Simulation summary

LuInI6 (space group C2), sheet, 2 layers | mBEEF (remark: doubtful) | orientationally averaged effective hole mass (harmonic average): 0.819 m_e
Ag2BiSbO2S2 (space group Imma) | OFR2 (remark: doubtful) | orientationally averaged effective hole mass (harmonic average): 0.454 m_e
ZrSn2S6 (space group P-31m), two-dimensional crystal, thickness of 2 layers | LDA | orientationally averaged effective hole mass (harmonic average): 1.603 m_e
SrCaMgAsSb (space group Cmc21) | BLYP | orientationally averaged effective hole mass (harmonic average): 0.559 m_e
BaSr5O6 (space group C2/m) | SG4 (remark: doubtful) | orientationally averaged effective hole mass (harmonic average): 1.125 m_e
Ba3SrTaNbO9 (space group P3m1) | LDA | orientationally averaged effective hole mass (harmonic average): 1.515 m_e
La2YIn3Se4S2 (space group P-1) | PBEsol | orientationally averaged effective hole mass (harmonic average): 0.322 m_e | ΔE_mix vs. C2/m La2YIn3S6 and C2/m La2YIn3Se6: -1.566 meV/atom
CaGe2O5 (space group Pbam) | r²SCAN (remark: doubtful) | orientationally averaged effective hole mass (harmonic average): 3.664 m_e
SrSc2S3O (space group Cmc21) | PBEsol | orientationally averaged effective hole mass (harmonic average): 0.680 m_e | ΔE_mix vs. Cmcm SrSc2O4 and Cmcm SrSc2S4: 73.56 meV/atom
TaNbSnO6 (space group C2) | r²SCAN | orientationally averaged effective hole mass (harmonic average): 1.057 m_e | ΔE_mix vs. C2/c Ta2SnO6 and C2/c Nb2SnO6: 0.584 meV/atom
SiAsS (space group P-1), two-dimensional crystal, thickness of 2 layers | LDA | orientationally averaged effective hole mass (harmonic average): 2.027 m_e
SnPb5S3Te2Se (space group Cm) | MGGAC (remark: doubtful) | orientationally averaged effective hole mass (harmonic average): 0.221 m_e
Sn2Ge3Se2Te3 (space group R3m) | PBEsol (remark: doubtful: the gap is so narrow that the bands may be inverted) | orientationally averaged effective hole mass (harmonic average): 0.151 m_e
Ca2ZrSnN4 (space group P2/m) | PBEsol | orientationally averaged effective hole mass (harmonic average): 0.375 m_e
W3SeS4Te (space group Cm) | rev-vdW-DF2 | orientationally averaged effective hole mass (harmonic average): 0.861 m_e | ΔE_mix vs. Cm W3S5Te and Cm W3Se5Te: -2.286 meV/atom
Cu2La2O2SSe (space group P4mm) | vdW-DF-cx | orientationally averaged effective hole mass (harmonic average): 0.682 m_e
Cu2Al2Se2TeS (space group P1) | PBEsol+D3(BJ) | orientationally averaged effective hole mass (harmonic average): 0.375 m_e
Ba4Bi2S (space group I4/mmm) | AM05 | orientationally averaged effective hole mass (harmonic average): 0.423 m_e | highest Γ-point phonon frequency of the simulation cell: 276.2 cm⁻¹
Cd2ZnSeTe2 (space group Cm) | r2SCAN-L | orientationally averaged effective hole mass (harmonic average): 0.227 m_e
BeZn4S3Te2 (space group R3m) | r²SCAN | orientationally averaged effective hole mass (harmonic average): 0.329 m_e
ScWN3 (space group P21/m) | PBEsol (remark: doubtful) | orientationally averaged effective hole mass (harmonic average): 2.067 m_e
BaSrAl4S4Se4 (space group C222) | PBEsol | orientationally averaged effective hole mass (harmonic average): 0.800 m_e | G_VRH: 20.53 GPa | Hill Young's modulus EH: 51.66 GPa | highest Γ-point phonon frequency of the simulation cell: 474.1 cm⁻¹ | ΔE_mix vs. Cccm BaAl2S2Se2 and Cccm SrAl2S2Se2: 2.561 meV/atom | Poisson's ratio νH in the Hill approximation: 0.258
Cs3VO2S2 (space group Imm2) | HISS (remark: doubtful) | orientationally averaged effective hole mass (harmonic average): 1.950 m_e
Tl2O2ClBr (space group Pmm2), two-dimensional crystal, thickness of 3 layers | r2SCAN+D3(BJ) (remark: doubtful) | orientationally averaged effective hole mass (harmonic average): 1.873 m_e